DFT results

When WAs2 (P6422) is calculated with HSE06, the density of states N(E) averaged over approximately EF ± 0.2 eV is 0.383 states/eV per atom.

We ran r2SCAN on hexagonal Zr6Si2Al (P-62m) (cell parameters taken from Zr6Ga2Al) and found that its density of states N(E) averaged over approximately EF ± 0.2 eV is 0.951 states/eV per atom.

When hexagonal BaPt3Ag2 intermetallic (P6/mmm) is calculated with HSE06, the density of states N(E) averaged over approximately EF ± 0.2 eV is 0.250 states/eV per atom.

We ran PBEsol on tetragonal EuNiZnAl2 intermetallic (I4mm) and found that its density of states N(E) averaged over approximately EF ± 0.2 eV is 1.339 states/eV per atom, its near-EF spin polarization is 52.62 %, its arithmetic mean of the Voigt and Reuss shear moduli is 35.23 GPa, its polycrystalline Young's modulus (Hill) is 92.39 GPa, its C11 is 114.7 GPa and its C12 is 59.73 GPa.

When trigonal ZrHf2SeTe5 (P3m1) (at 4 GPa) is calculated with optB88-vdW, the density of states N(E) averaged over approximately EF ± 0.2 eV is 0.249 states/eV per atom.

We ran optB86b-vdW on V5Pb (Cmmm) and found that its density of states N(E) averaged over approximately EF ± 0.2 eV is 0.935 states/eV per atom.

When cubic Rh6La2BC (Fm-3m) is calculated with PBEsol, the density of states N(E) averaged over approximately EF ± 0.2 eV is 0.524 states/eV per atom, the arithmetic mean of the Voigt and Reuss shear moduli is 66.55 GPa, the polycrystalline Young's modulus (Hill) is 179.2 GPa, the C11 is 313.1 GPa, the C12 is 134.2 GPa and the C44 is 54.53 GPa.

We ran LDA (VWN) on orthorhombic Zr3Ga intermetallic (Pmmn) (cell parameters taken from Ti3Ga) and found that its density of states N(E) averaged over approximately EF ± 0.2 eV is 0.961 states/eV per atom.

We ran LDA on HfNb2C2 (Immm) and found that its density of states N(E) averaged over approximately EF ± 0.2 eV is 0.306 states/eV per atom.

We ran HSE06 on SrNiZnGa (R3m) and found that its density of states N(E) averaged over approximately EF ± 0.2 eV is 0.430 states/eV per atom, its mean Fermi speed is 5.901 10⁵ m/s, its arithmetic mean of the Voigt and Reuss shear moduli is 22.28 GPa, its polycrystalline Young's modulus (Hill) is 58.81 GPa, its C11 is 124.9 GPa and its C12 is 49.95 GPa.

We ran HSE12 on tetragonal CaGe2Zn2 (I4/mmm) (cell parameters taken from CaCu2Zn2) and found that its density of states N(E) averaged over approximately EF ± 0.2 eV is 0.196 states/eV per atom.

When Ta4GaSiN2 (P-6m2) is calculated with HSE12, the density of states N(E) averaged over approximately EF ± 0.2 eV is 0.275 states/eV per atom.

When cubic BaSrAuAg intermetallic (F-43m) is calculated with PBEsol, the density of states N(E) averaged over approximately EF ± 0.2 eV is 0.713 states/eV per atom, the mean Fermi speed is 5.207 10⁵ m/s, the arithmetic mean of the Voigt and Reuss shear moduli is 15.77 GPa, the polycrystalline Young's modulus (Hill) is 41.25 GPa, the C11 is 55.80 GPa and the C12 is 25.81 GPa.

We ran PBEsol on orthorhombic Cu5Ga intermetallic (Cmmm) (+2% biaxial strain parallel to (001)) and found that its density of states N(E) averaged over approximately EF ± 0.2 eV is 0.333 states/eV per atom and its average in-plane stress (σxx + σyy)/2 (tensile > 0) is 2.447 GPa.

When monoclinic titanium niobium tungsten nitride (TiNbWN3) (Cm) is calculated with MS-PBEl, the density of states N(E) averaged over approximately EF ± 0.2 eV is 0.084 states/eV per atom.

We ran r2SCAN on MoPdNi2Ge2 (P4mm) (-1% uniaxial strain along [001]) and found that its density of states N(E) averaged over approximately EF ± 0.2 eV is 0.802 states/eV per atom, its ΔE vs. the undeformed cell is 0.690 meV per atom and its uniaxial tensile stress (negative in compression) is -1.690 GPa.

We ran HSEsol+SOC on orthorhombic Ta6AgPd3 intermetallic (Amm2) (remark: doubtful) and found that its density of states N(E) averaged over approximately EF ± 0.2 eV is 0.458 states/eV per atom.

When orthorhombic MgCuAl intermetallic (Imma) (at 15 GPa) is calculated with PBEsol, the density of states N(E) averaged over approximately EF ± 0.2 eV is 0.204 states/eV per atom.

We ran PBEsol on TiNbMoZn (P4mm) (-3% uniaxial strain along [001], other dimensions held) and found that its density of states N(E) averaged over approximately EF ± 0.2 eV is 0.782 states/eV per atom, its mean Fermi speed is 3.020 10⁵ m/s, its ΔE vs. the undeformed cell is 10.72 meV per atom and its uniaxial tensile stress (negative in compression) is -7.855 GPa.

We ran LDA on monoclinic zirconium titanium palladium silicide (Zr2TiPdSi4) (Pm) and found that its density of states N(E) averaged over approximately EF ± 0.2 eV is 0.568 states/eV per atom.

We ran PBEsol on tetragonal SrMgSn2Al intermetallic (I-4m2) and found that its density of states N(E) averaged over approximately EF ± 0.2 eV is 0.329 states/eV per atom, its direction-averaged Drude plasma frequency is 4.385 eV, its ħω_p,ab is 3.344 eV, its Drude plasma frequency for light polarized along c is 5.944 eV, its direction-averaged ρλ is 21.34 10⁻¹⁶ Ω m² and its ab-plane ρ × λ is 32.61 10⁻¹⁶ Ω m².

We ran HSE06 on MgLa2Al (Fm-3m) (on the lattice of MgY2Al) and found that its density of states N(E) averaged over approximately EF ± 0.2 eV is 0.529 states/eV per atom and its mean Fermi speed is 4.314 10⁵ m/s.

We ran rMS-RPBEl on tetragonal CdZnGe2Bi4 (I-4) (-4.5% biaxial strain parallel to (001)) and found that its density of states N(E) averaged over approximately EF ± 0.2 eV is 0.140 states/eV per atom.

We ran r²SCAN-L on orthorhombic tungsten titanium vanadium carbide (WTi2VC4) (Pmm2) (cell parameters taken from WMo2VC4) and found that its density of states N(E) averaged over approximately EF ± 0.2 eV is 0.880 states/eV per atom.